Calculated properties

Crystal; Case; Functional; Remark; net Pt loading per cycle at T = 100 °C [atoms/nm²]; net Pt loading per cycle at T = 200 °C [atoms/nm²]; net Pt loading per cycle at T = 300 °C [atoms/nm²]; net Pt loading per cycle at T = 400 °C [atoms/nm²]
thermal ALD of Pt on Pt(111) from MeCpPtMe3, then N2O; doses: 10 Pa for 2 s then 100 Pa for 10 s, with 5 s purges; a mean-field microkinetic model on RPBE//rev-vdW-DF2 (worse than guessing on published processes); "this model missed its lab check; the model has no sink for the precursor's carbon, so any that stays limits growth; no growth of Pt; that may be false, as this functional puts deposition too far uphill"; 0.00; 0.00; 0.00; 0.00